When the O atom (of those within 4 Å) whose 1s level changes most at an O vacancy (charge +2) in amorphous Ga-Zn oxide (Ga:Zn = 1:1) is calculated with DFT (r2SCAN) (remark: such values missed their lab check; a learned potential made the glass; most sites include a lasting rearrangement of the glass), the mean absolute ¹⁷O NQCC (C_Q) of 36 oxygen sites is 4.50 MHz, the lowest absolute value of C_Q(¹⁷O) across 36 sites is 1.31 MHz, the ¹⁷O NMR quadrupolar coupling magnitude abs(C_Q), highest of 36 sites is 6.68 MHz, the ¹⁷O NQCC (C_Q) magnitude scatter (1σ, N = 36 sites) is 1.51 MHz, the average magnitude of C_Q = e²qQ/h for ¹⁷O over the 12 sites with a bonding environment of 2 Ga and 1 Zn is 5.55 MHz and the average magnitude of C_Q = e²qQ/h for ¹⁷O over the 3 sites with a bonding environment of 2 Ga and 2 Zn is 3.46 MHz.

When a hydroxyl's O at interstitial H (charge -1; with two electrons trapped on metals) in amorphous phase of InGaZnO<sub>4</sub> (3 K/ps quench) is calculated with HSE06 on r²SCAN geometries (remark: such values missed their lab check; a learned potential made the glass; some sites may ionize in a larger cell; some sites aren't minima in HSE06; most sites include a lasting rearrangement of the glass; most sites are probably less stable than at charge +1), the mean absolute ¹⁷O NQCC (C_Q) of 33 oxygen sites is 5.64 MHz, the lowest absolute value of C_Q(¹⁷O) across 33 sites is 3.16 MHz, the ¹⁷O NMR quadrupolar coupling magnitude abs(C_Q), highest of 33 sites is 7.66 MHz, the ¹⁷O NQCC (C_Q) magnitude scatter (1σ, N = 33 sites) is 1.14 MHz, the average magnitude of C_Q = e²qQ/h for ¹⁷O over the 4 sites with a bonding environment of 1 Ga and 1 Zn is 6.30 MHz and the average magnitude of C_Q = e²qQ/h for ¹⁷O over the 4 sites with a bonding environment of 2 In and 1 Zn is 4.82 MHz.

We ran HSE06 on r²SCAN geometries on the O atom (of those within 4 Å) whose 1s level changes most at an O vacancy holding two H (charge 0) in amorphous indium gallium zinc oxide with an atomic ratio of In:Ga:Zn = 3:1:2 (remark: such values missed their lab check; a learned potential made the glass; some sites include a lasting rearrangement of the glass) and found that its mean absolute ¹⁷O NQCC (C_Q) of 8 oxygen sites is 3.65 MHz, its lowest absolute value of C_Q(¹⁷O) across 8 sites is 1.69 MHz, its ¹⁷O NMR quadrupolar coupling magnitude abs(C_Q), highest of 8 sites is 6.22 MHz and its ¹⁷O NQCC (C_Q) magnitude scatter (1σ, N = 8 sites) is 1.53 MHz.

We ran DFT (r2SCAN) on a hydroxyl's O at interstitial H (charge -1; with two electrons trapped on metals) in amorphous Ga2O3 (remark: such values missed their lab check; a learned potential made the glass; some sites may ionize in a larger cell; most sites include a lasting rearrangement of the glass) and found that its mean absolute ¹⁷O NQCC (C_Q) of 34 oxygen sites is 6.31 MHz, its lowest absolute value of C_Q(¹⁷O) across 34 sites is 3.79 MHz, its ¹⁷O NMR quadrupolar coupling magnitude abs(C_Q), highest of 34 sites is 8.02 MHz, its ¹⁷O NQCC (C_Q) magnitude scatter (1σ, N = 34 sites) is 1.13 MHz, its ¹⁷O quadrupole coupling constant magnitude C_Q averaged over the 29 sites where the ¹⁷O bonds to 2 Ga is 6.42 MHz and its ¹⁷O quadrupole coupling constant magnitude C_Q averaged over the 3 sites where the ¹⁷O bonds to 3 Ga is 4.90 MHz.

We ran DFT (r2SCAN) on a hydroxyl's O at interstitial H (charge -1; with two electrons trapped on metals) in amorphous In-Ga-Zn oxide (In:Ga:Zn = 1:3:2) (remark: such values missed their lab check; a learned potential made the glass; some sites may ionize in a larger cell; some sites include a lasting rearrangement of the glass; most sites are probably less stable than at charge +1) and found that its average magnitude of C_Q = e²qQ/h for ¹⁷O over the 4 sites with a bonding environment of 1 In and 1 Zn is 6.14 MHz.

We ran HSE06 on r²SCAN geometries on the O atom (of those within 4 Å) whose 1s level changes most at an O vacancy (charge 0) in amorphous InGaO_x (In/Ga = 1/1) (remark: such values missed their lab check; a learned potential made the glass; some sites may ionize in a larger cell; some sites aren't minima in HSE06; some sites include a lasting rearrangement of the glass) and found that its mean absolute ¹⁷O NQCC (C_Q) of 32 oxygen sites is 4.75 MHz, its lowest absolute value of C_Q(¹⁷O) across 32 sites is 1.62 MHz, its ¹⁷O NMR quadrupolar coupling magnitude abs(C_Q), highest of 32 sites is 7.02 MHz, its ¹⁷O NQCC (C_Q) magnitude scatter (1σ, N = 32 sites) is 1.45 MHz, its ¹⁷O quadrupole coupling constant magnitude C_Q averaged over the 5 sites where the ¹⁷O bonds to 3 Ga is 5.96 MHz and its average magnitude of C_Q = e²qQ/h for ¹⁷O over the 11 sites with a bonding environment of 2 In and 1 Ga is 5.31 MHz.

When the O atom (of those within 4 Å) whose 1s level changes most at an O vacancy holding one H (charge -1; with two electrons trapped on metals) in amorphous indium gallium zinc oxide with an atomic ratio of In:Ga:Zn = 4:2:3 is calculated with HSE06 on r²SCAN geometries (remark: such values missed their lab check; a learned potential made the glass; most sites may ionize in a larger cell; some sites include a lasting rearrangement of the glass; most sites are probably less stable than at charge +1), the mean absolute ¹⁷O NQCC (C_Q) of 23 oxygen sites is 4.09 MHz, the lowest absolute value of C_Q(¹⁷O) across 23 sites is 1.85 MHz, the ¹⁷O NMR quadrupolar coupling magnitude abs(C_Q), highest of 23 sites is 5.80 MHz, the ¹⁷O NQCC (C_Q) magnitude scatter (1σ, N = 23 sites) is 1.29 MHz, the average absolute quadrupolar coupling constant C_Q of O-17, 3 sites bonded to 2 In, 1 Ga and 1 Zn is 2.66 MHz and the ¹⁷O quadrupole coupling constant magnitude C_Q averaged over the 5 sites where the ¹⁷O bonds to 3 In is 4.33 MHz.

We ran HSE06 on r²SCAN geometries on the O atom (of those within 4 Å) whose 1s level changes most at an O vacancy (charge 0) in amorphous In-Ga-Zn oxide (In:Ga:Zn = 1:2:1) (remark: such values missed their lab check; a learned potential made the glass; some sites include a lasting rearrangement of the glass) and found that its mean absolute ¹⁷O NQCC (C_Q) of 32 oxygen sites is 5.09 MHz, its lowest absolute value of C_Q(¹⁷O) across 32 sites is 1.89 MHz, its ¹⁷O NMR quadrupolar coupling magnitude abs(C_Q), highest of 32 sites is 7.72 MHz, its ¹⁷O NQCC (C_Q) magnitude scatter (1σ, N = 32 sites) is 1.39 MHz, its average magnitude of C_Q = e²qQ/h for ¹⁷O over the 7 sites with a bonding environment of 2 Ga and 1 Zn is 5.60 MHz and its average magnitude of C_Q = e²qQ/h for ¹⁷O over the 3 sites with a bonding environment of 2 In and 1 Ga is 5.23 MHz.